Formula  Space group  System  Theory  Remark  Result  observed
K2TaSbO6  Fm-3m  -  GGA-PBEsol  -  bulk modulus K 185 GPa  -
SrTiO3  Imma  ε_[100] = -1%, uniaxial  RPBE  -  E(ε) − E(0) 1.092 meV/atom; stress along the uniaxial loading direction (positive for tension) -2.783 GPa  -
RuPt2Ni3Si3  Amm2  -  SevenNet-l3i5 (machine-learned potential)  without LO-TO splitting  top zone-centre optical mode 390 cm-1  -
ordered HfSe1.5S0.5  -  sheet, uniaxially strained by +1.6% along a shortest lattice vector, transverse dimensions unchanged  GGA-PBE  -  E_vac − E_CBM 4.99 eV  -
TaAs  I41md  -  GGA-PBE  -  bulk modulus K 176 GPa  -
willemite-II Si3N4  I-43d  ε_[001] = -1%, uniaxial  GGA-PBE  -  volumetric mass density 3.423 g/cm^3; average nearest-neighbour interatomic distance 1.753 Å; min. N–1NN distance 1.753 Å; longest N–neighbour distance in the first coordination sphere 1.755 Å; mean transverse strain ε_trans 0.339 %  unstrained Si3N4 (phase not stated): density 3.1 g/cm³ (bulk)
Nb6InGa  Pm-3  -  MACE-MPA-0 (machine-learned potential)  -  lowest Γ-point phonon frequency excluding acoustic modes (imaginary reported as negative) 37.34 cm-1  -
Ge2Ga2Se5  P-3m1  at 4 gigapascals  LDA  -  DOS within ~0.2 eV of EF 0.204 states/eV per atom  -
InGa3AsSb3  R3m  -  PET-OMAD-S (machine-learned potential)  without LO-TO splitting  top zone-centre optical mode 218 cm-1  -
TiS2  P-3m1  +3% (0001) biaxial strain, out-of-plane dimension fixed  GFN1-xTB (tight binding)  doubtful: it relaxed to a cell whose proportions differ from the given one's by over 8%; without LO-TO splitting  top zone-centre optical mode 297 cm-1  -
LaI3  P63/m  -  r²SCAN  -  mean atomic volume 41.1 Å3/atom  -
MnFe2Ni3  C2/m  -1% (100) biaxial strain  r²SCAN  -  net magnetization 1.82 μ_B/atom  -